First-principles data

Mo [Im3̄m], (100) cleavage with C occupying interstitial sites on the fracture plane, Γ_C = 2.52 nm⁻² (1 per 4 primitive 2D cells), cell charge q = 0, cleaved between atomic planes spaced by 1.58 Å; DFT (r2SCAN) (remark: r2SCAN probably overstates the clean faces' magnetism); normal traction T_n at rigid opening δ = 2.2 Å: 11.1 GPa
Nb [Im-3m], cleavage on the (111) plane, cut between atomic planes 0.95 Å apart; DFT (r2SCAN) (remark: r2SCAN probably overstates the clean faces' magnetism); normal traction T_n at rigid opening δ = 0.15 Å: 9.84 GPa; normal traction T_n at rigid opening δ = 0.3 Å: 17.7 GPa; normal traction T_n at rigid opening δ = 0.45 Å: 23.6 GPa; normal traction T_n at rigid opening δ = 0.6 Å: 27.6 GPa; normal traction T_n at rigid opening δ = 0.8 Å: 30.0 GPa; normal traction T_n at rigid opening δ = 0.87 Å: 30.1 GPa